{"formula": "monoclinic hafnium(IV) oxide", "sg": "P2_1/c, no. 14", "case": "substitutional Na impurity at the Hf site (Na(Hf)), overall spin moment 1 μB when the defect charge is 0, 0 μB when it is -1, metastable arrangement when it is -1", "xc": "DD-r2SCAN", "remark": "one vibration describes it poorly; the host also self-traps holes; from an extrapolated curve; such barriers missed their lab check, and real ones can be far lower", "Eb,p (classical, CC diagram, q = -1 before capture) [eV]": 0.08}
{"formula": "β-trisilicon tetranitride", "sg": "P6_3/m, no. 176", "case": "substitutional Mn impurity at the Si site (Mn(Si)), N↑ − N↓ equivalent to 4 μB at q = -1 and 5 μB at q = -2", "xc": "HISS", "remark": "such barriers missed their lab check, and real ones can be far lower", "electron capture barrier Eb (classical, CCD, initial charge state q = -1) [eV]": 1.98, "Marcus barrier for electron capture in charge state -1 [eV]": 1.89, "Marcus barrier for hole capture in charge state -2 [eV]": 1.38}
{"formula": "α-quartz SiO2", "sg": "P3221", "case": "Ir on Si's site, net spin 2 μB at charge -1 and 1 μB at charge -2", "xc": "DD-r2SCAN", "remark": "from an extrapolated curve; such barriers missed their lab check, and real ones can be far lower", "electron capture barrier Eb (classical, CCD, initial charge state q = -1) [eV]": 0.25}
{"formula": "wurtzite gallium mononitride", "case": "substitutional B impurity at the Ga site next to a missing Ga atom (B(Ga)–v(Ga)), overall spin moment 3 μB when the defect charge is 0, 2 μB when it is -1, metastable arrangement when it is -1", "xc": "hybrid DFT (HSE06)", "remark": "the spin is unsure; from an extrapolated curve; such barriers missed their lab check, and real ones can be far lower", "Eb,p (classical, CC diagram, q = -1 before capture) [eV]": 0.97}
{"formula": "InGaZnO4 (indium gallium zinc oxide)", "sg": "P2/m, no. 10", "case": "F interstitial (F(i)), ordered cations, spin moment of 1 μB in the 0 charge state and 0 μB in the -1 charge state", "xc": "hybrid DFT (HSE06)", "remark": "the carrier changes its orbital on the way; one vibration describes it poorly; from an extrapolated curve; such barriers missed their lab check, and real ones can be far lower", "Eb,p (classical, CC diagram, q = -1 before capture) [eV]": 0.04}
{"formula": "4H-carborundum", "case": "missing C atom (v(C)), C_k site, net magnetic moment 1 μB when the charge is -1 and 0 μB when it is -2", "xc": "HISS", "remark": "one charge is never the lowest (negative U); this level is far from its measurements; such barriers missed their lab check, and real ones can be far lower", "electron capture barrier Eb (classical, CCD, initial charge state q = -1) [eV]": 0.03, "Marcus barrier for electron capture in charge state -1 [eV]": 0.01, "Marcus barrier for hole capture in charge state -2 [eV]": 1.71}